Calculated properties

Ni2Al intermetallic (space group Cmmm)
functional: derived from the RPA on formation and cohesion (on PBEsol's orbitals)
gravimetric heat of formation (RPA, exothermic positive): 0.901 kJ/g